r²SCANh predicts that BaSeBr in Immm, no. 71 has a calculated bandgap of 2.63 eV.

DFT-PBEsol predicts that lanthanum zirconium oxide in C2/m, no. 12 (-1.5% biaxial strain in the (001) plane) has a calculated bandgap of 4.15 eV.

PBEsol+DMFT gives AuCo7 in Fm-3m, no. 225 (on the lattice of Co7Cu) a calculated bandgap of 0.00 eV.

PBE0 gives Sn4Te3SeH4I4 in R3m, no. 160 a calculated bandgap of 1.26 eV.